Simulation summary

aqueous [Co(NH3)2(OH)(H2O)3]⁺, octahedral, quartet | ωB97M-V/SMD//B3LYP-D4 with no outer waters | highest occupied molecular orbital (HOMO) energy: -9.208 eV | LUMO energy level (E_LUMO, potentially a diffuse state): 0.562 eV | solvation energy ΔE_solv in implicit solvent: -335.5 kJ mol⁻¹ | dipole moment μ about the centre of mass: 8.82 D
[Fe(C₇H₃NO₄)(H₂O)₃]⁺(aq), distorted octahedral, sextet, ligand bound by 2 carboxyl O and 1 ring N; ligand, in any protonation state: dipicolinate | ωB97M-V/SMD//B3LYP-D4 with no outer waters | highest occupied molecular orbital (HOMO) energy: -10.401 eV | LUMO energy level (E_LUMO, potentially a diffuse state): -1.810 eV | solvation energy ΔE_solv in implicit solvent: -411.4 kJ mol⁻¹ | dipole moment μ about the centre of mass: 11.73 D
[TaCl₂(OH)₄]⁻(aq), geometry: octahedral, multiplicity: 1 | ωB97M-V/SMD//B3LYP-D4 with no outer waters | highest occupied molecular orbital (HOMO) energy: -9.822 eV | LUMO energy level (E_LUMO, potentially a diffuse state): 0.700 eV | solvation energy ΔE_solv in implicit solvent: -246.9 kJ mol⁻¹ | dipole moment μ about the centre of mass: 3.58 D
[TeO₂F₄]2− in water, geometry: octahedral, multiplicity: 1 | ωB97M-V/SMD//B3LYP-D4 with no outer waters | highest occupied molecular orbital (HOMO) energy: -10.380 eV | LUMO energy level (E_LUMO, potentially a diffuse state): -0.088 eV | solvation energy ΔE_solv in implicit solvent: -861.1 kJ mol⁻¹ | dipole moment μ about the centre of mass: 0.00 D
[Sr(H₂O)₉]²⁺ in aqueous solution, tricapped trigonal prismatic, singlet | ωB97M-V/SMD//B3LYP-D4 with no outer waters | highest occupied molecular orbital (HOMO) energy: -11.911 eV | LUMO energy level (E_LUMO, potentially a diffuse state): 0.243 eV | solvation energy ΔE_solv in implicit solvent: -810.6 kJ mol⁻¹ | dipole moment μ about the centre of mass: 2.16 D
[Mn(C₆H₅O₇)(H₂O)₄]⁻(aq), octahedral, sextet, ligand bound by 2 carboxyl O, protonated at alcohol O; ligand, in any protonation state: citrate | ωB97M-V/SMD//B3LYP-D4 with no outer waters | highest occupied molecular orbital (HOMO) energy: -9.089 eV | LUMO energy level (E_LUMO, potentially a diffuse state): 0.582 eV | solvation energy ΔE_solv in implicit solvent: -487.3 kJ mol⁻¹ | dipole moment μ about the centre of mass: 29.66 D
[WF₆(OH)]⁻(aq), capped octahedral, singlet | ωB97M-V/SMD//B3LYP-D4 with no outer waters | highest occupied molecular orbital (HOMO) energy: -12.178 eV | LUMO energy level (E_LUMO, potentially a diffuse state): -0.835 eV | solvation energy ΔE_solv in implicit solvent: -223.0 kJ mol⁻¹ | dipole moment μ about the centre of mass: 3.36 D
aqueous [Al(NCS)(H2O)5]²⁺, octahedral, singlet, ligand bound by 1 N; ligand, in any protonation state: thiocyanate | ωB97M-V/SMD//B3LYP-D4 with no outer waters | highest occupied molecular orbital (HOMO) energy: -9.103 eV | LUMO energy level (E_LUMO, potentially a diffuse state): 0.246 eV | solvation energy ΔE_solv in implicit solvent: -1057.1 kJ mol⁻¹ | dipole moment μ about the centre of mass: 26.69 D
[VO(OH)(H₂O)₄]²⁺ in aqueous solution, geometry: octahedral, multiplicity: 1 | ωB97M-V/SMD//B3LYP-D4 with no outer waters | highest occupied molecular orbital (HOMO) energy: -12.724 eV | LUMO energy level (E_LUMO, potentially a diffuse state): -2.077 eV | solvation energy ΔE_solv in implicit solvent: -1033.7 kJ mol⁻¹ | dipole moment μ about the centre of mass: 13.59 D
[Sn(OH)₆]2− in water, geometry: octahedral, multiplicity: 1 | ωB97M-V/SMD//B3LYP-D4 with no outer waters | highest occupied molecular orbital (HOMO) energy: -9.989 eV | LUMO energy level (E_LUMO, potentially a diffuse state): 0.610 eV | solvation energy ΔE_solv in implicit solvent: -931.0 kJ mol⁻¹ | dipole moment μ about the centre of mass: 6.10 D
aqueous [Hg(C2H3N3)(H2O)5]²⁺, octahedral, singlet, ligand bound by 1 ring N, protonated at ring N; ligand, in any protonation state: 1,2,4-triazole | ωB97M-V/SMD//B3LYP-D4 with no outer waters | highest occupied molecular orbital (HOMO) energy: -10.882 eV | LUMO energy level (E_LUMO, potentially a diffuse state): -0.084 eV | solvation energy ΔE_solv in implicit solvent: -817.4 kJ mol⁻¹ | dipole moment μ about the centre of mass: 8.59 D
[Cd(NH₂OH)₂(H₂O)₅]²⁺ in aqueous solution, distorted pentagonal bipyramidal, singlet, ligand bound by 1 O on N and 1 amine N, protonated at O on N and amine N; ligand, in any protonation state: hydroxylamine | ωB97M-V/SMD//B3LYP-D4 with no outer waters | highest occupied molecular orbital (HOMO) energy: -10.261 eV | LUMO energy level (E_LUMO, potentially a diffuse state): 0.332 eV | solvation energy ΔE_solv in implicit solvent: -881.4 kJ mol⁻¹ | dipole moment μ about the centre of mass: 7.96 D
aqueous C2H5N4⁺, singlet, protonated at ring N ×2; ligand, in any protonation state: 3-amino-1,2,4-triazole | ωB97M-V/SMD//B3LYP-D4 with no outer waters | highest occupied molecular orbital (HOMO) energy: -9.702 eV | LUMO energy level (E_LUMO, potentially a diffuse state): 1.001 eV | solvation energy ΔE_solv in implicit solvent: -295.2 kJ mol⁻¹ | dipole moment μ about the centre of mass: 6.06 D
aqueous-phase [WCl₅(H₂O)], octahedral coordination, spin doublet | ωB97M-V/SMD//B3LYP-D4 with no outer waters | highest occupied molecular orbital (HOMO) energy: -9.367 eV | LUMO energy level (E_LUMO, potentially a diffuse state): -2.635 eV | solvation energy ΔE_solv in implicit solvent: -62.8 kJ mol⁻¹ | dipole magnitude: 8.25 D
aqueous-phase [Zn(C₂H₄NO₂)(OH)(H₂O)₃], octahedral, singlet, ligand bound by 1 amine N and 1 carboxyl O; ligand, in any protonation state: glycinate | ωB97M-V/SMD//B3LYP-D4 with no outer waters | highest occupied molecular orbital (HOMO) energy: -9.635 eV | LUMO energy level (E_LUMO, potentially a diffuse state): 0.570 eV | solvation energy ΔE_solv in implicit solvent: -185.7 kJ mol⁻¹ | dipole magnitude: 6.21 D
[ZnBr(H₂O)₅]⁺(aq), geometry: octahedral, multiplicity: 1 | ωB97M-V/SMD//B3LYP-D4 with no outer waters | highest occupied molecular orbital (HOMO) energy: -9.527 eV | LUMO energy level (E_LUMO, potentially a diffuse state): 0.422 eV | solvation energy ΔE_solv in implicit solvent: -375.4 kJ mol⁻¹ | dipole moment μ about the centre of mass: 16.35 D
[Ti(NO₃)(OH)(H₂O)₄]²⁺ in aqueous solution, pentagonal bipyramidal, singlet, ligand bound by 2 O; ligand, in any protonation state: nitrate | ωB97M-V/SMD//B3LYP-D4 with no outer waters | highest occupied molecular orbital (HOMO) energy: -12.340 eV | LUMO energy level (E_LUMO, potentially a diffuse state): -1.111 eV | solvation energy ΔE_solv in implicit solvent: -979.4 kJ mol⁻¹ | dipole moment μ about the centre of mass: 18.66 D
aqueous [Ga(C₂H₆O₂)(H₂O)₄]³⁺ ion, octahedral, singlet, ligand bound by 2 alcohol OH, protonated at coordinated alcohol O ×2; ligand, in any protonation state: ethylene glycol | ωB97M-V/SMD//B3LYP-D4 with no outer waters | highest occupied molecular orbital (HOMO) energy: -12.084 eV | LUMO energy level (E_LUMO, potentially a diffuse state): 0.098 eV | solvation energy ΔE_solv in implicit solvent: -1921.7 kJ mol⁻¹ | dipole moment μ about the centre of mass: 8.44 D
aqueous [Hf(H2O)8]⁴⁺, square antiprismatic, singlet | ωB97M-V/SMD//B3LYP-D4 with no outer waters | highest occupied molecular orbital (HOMO) energy: -13.259 eV | LUMO energy level (E_LUMO, potentially a diffuse state): 0.146 eV | solvation energy ΔE_solv in implicit solvent: -3218.9 kJ mol⁻¹ | dipole moment μ about the centre of mass: 3.42 D
aqueous-phase [InCl₃(H₂O)₃], distorted octahedral, S = 0 | ωB97M-V/SMD//B3LYP-D4 with no outer waters | highest occupied molecular orbital (HOMO) energy: -10.292 eV | LUMO energy level (E_LUMO, potentially a diffuse state): 0.079 eV | solvation energy ΔE_solv in implicit solvent: -155.1 kJ mol⁻¹ | dipole magnitude: 14.76 D
[Au(C₃H₄N₂)(H₂O)]⁺(aq), linear, singlet, ligand bound by 1 ring N, protonated at ring N; ligand, in any protonation state: imidazole | ωB97M-V/SMD//B3LYP-D4 with no outer waters | highest occupied molecular orbital (HOMO) energy: -9.497 eV | LUMO energy level (E_LUMO, potentially a diffuse state): 0.665 eV | solvation energy ΔE_solv in implicit solvent: -244.1 kJ mol⁻¹ | dipole moment μ about the centre of mass: 2.06 D
[BiCl₄(H₂O)₂]⁻(aq), geometry: octahedral, multiplicity: 1 | ωB97M-V/SMD//B3LYP-D4 with no outer waters | highest occupied molecular orbital (HOMO) energy: -8.899 eV | LUMO energy level (E_LUMO, potentially a diffuse state): 0.598 eV | solvation energy ΔE_solv in implicit solvent: -263.7 kJ mol⁻¹ | dipole moment μ about the centre of mass: 9.26 D
[V(OH)₂(H₂O)₄]⁺(aq), octahedral coordination, spin triplet | ωB97M-V/SMD//B3LYP-D4 with no outer waters | highest occupied molecular orbital (HOMO) energy: -9.166 eV | LUMO energy level (E_LUMO, potentially a diffuse state): 0.456 eV | solvation energy ΔE_solv in implicit solvent: -361.5 kJ mol⁻¹ | dipole moment μ about the centre of mass: 8.99 D
[Co(C₂H₄O₇P₂)(H₂O)₃]⁻(aq), octahedral, quintet, ligand bound by 1 alcohol O and 2 phosphoryl O, protonated at phosphoryl O; ligand, in any protonation state: 1-hydroxyethane-1,1-diphosphonate | ωB97M-V/SMD//B3LYP-D4 with no outer waters (remark: a ligand is largely a radical, so the oxidation state is only formal) | highest occupied molecular orbital (HOMO) energy: -8.575 eV | LUMO energy level (E_LUMO, potentially a diffuse state): -1.577 eV | solvation energy ΔE_solv in implicit solvent: -448.6 kJ mol⁻¹ | dipole moment μ about the centre of mass: 21.85 D